{"compound": "non-crystalline silicon strontium oxide (Si0.88Sr0.12O1.88)", "method": "a learned potential", "ρ_mass [g cm⁻³]": 2.475, "atomic number density [atoms/nm³]": 65.723, "average cation CN": 4.293}
{"compound": "non-crystalline lanthanum silicon oxide (Si/(La+Si) = 0.4)", "method": "a learned potential", "ρ_mass [g cm⁻³]": 4.970, "atomic number density [atoms/nm³]": 66.368, "average cation CN": 5.977}
{"compound": "non-crystalline tantalum bismuth aluminum tungsten oxide (Bi/(Ta+Bi+Al+W) = 0.21, Al/(Ta+Bi+Al+W) = 0.06, W/(Ta+Bi+Al+W) = 0.06)", "method": "r²SCAN+rVV10", "remark": "a learned potential made the glass", "mass density ρ_m [g cm⁻³]": 7.614, "modulus of elasticity in tension [GPa]": 76.024, "mean coordination of the cations": 5.718, "average bond length d_avg [Å]": 2.038, "ΔE_f [eV per atom]": -2.709}
{"compound": "non-crystalline silicon yttrium lanthanum oxide (Y/(Si+Y+La) = 0.31, La/(Si+Y+La) = 0.27)", "method": "a learned potential", "ρ_mass [g cm⁻³]": 4.472, "atomic number density [atoms/nm³]": 70.012, "average cation CN": 5.714}
{"compound": "non-crystalline tantalum hafnium yttrium oxide (Hf/(Ta+Hf+Y) = 0.18, Y/(Ta+Hf+Y) = 0.14)", "method": "r²SCAN+rVV10", "remark": "a learned potential made the glass", "mass density ρ_m [g cm⁻³]": 7.659, "modulus of elasticity in tension [GPa]": 104.122, "mean coordination of the cations": 5.913, "average bond length d_avg [Å]": 2.048, "ΔE_f [eV per atom]": -3.250}
{"compound": "non-crystalline IGTO (In:Sn:Ga = 45:29:26)", "method": "r²SCAN+rVV10", "remark": "a learned potential made the glass", "mass density ρ_m [g cm⁻³]": 6.513, "modulus of elasticity in tension [GPa]": 110.739, "mean coordination of the cations": 5.535, "average bond length d_avg [Å]": 2.076, "ΔE_f [eV per atom]": -1.833}
{"compound": "non-crystalline SiAlON (27.2 at.% Si, 11.7 at.% Al, 39.8 at.% O and 21.4 at.% N)", "method": "r²SCAN+rVV10", "remark": "a learned potential made the glass", "dens. [g cm⁻³]": 2.82}
{"compound": "non-crystalline aluminum strontium lanthanum oxide (Sr/(Al+Sr+La) = 0.38, La/(Al+Sr+La) = 0.12)", "method": "r²SCAN+rVV10", "remark": "a learned potential made the glass", "mass density ρ_m [g cm⁻³]": 4.080, "modulus of elasticity in tension [GPa]": 78.084, "mean coordination of the cations": 5.317, "average bond length d_avg [Å]": 2.266, "ΔE_f [eV per atom]": -3.288}
{"compound": "amorphous Co73Ta17Cu10", "method": "DFT (r2SCAN)", "remark": "a learned potential made the glass; some cells are partly ordered", "dens. [g cm⁻³]": 11.0}
{"compound": "a-Cu3La", "method": "DFT (r2SCAN)", "remark": "a learned potential made the glass", "dens. [g cm⁻³]": 7.61}
{"compound": "non-crystalline zinc germanium tin indium oxide (Ge/(Zn+Ge+Sn+In) = 0.2, Sn/(Zn+Ge+Sn+In) = 0.18, In/(Zn+Ge+Sn+In) = 0.08)", "method": "r²SCAN+rVV10", "remark": "a learned potential made the glass", "mass density ρ_m [g cm⁻³]": 5.723, "modulus of elasticity in tension [GPa]": 97.033, "mean coordination of the cations": 4.797, "average bond length d_avg [Å]": 1.990, "ΔE_f [eV per atom]": -1.684}
{"compound": "amorphous Si57Hf29Pb14 oxide", "method": "r²SCAN+rVV10", "remark": "a learned potential made the glass", "mass density ρ_m [g cm⁻³]": 5.061, "modulus of elasticity in tension [GPa]": 74.208, "mean coordination of the cations": 4.768, "average bond length d_avg [Å]": 1.946, "ΔE_f [eV per atom]": -3.023}